Simulation summary

- LaY2AlO6 (space group R3), Sr substituting for Y (site 1 of 2), 1 in 6: DFT (PBEsol) substitution energy E$_{sub}$ 4.2 eV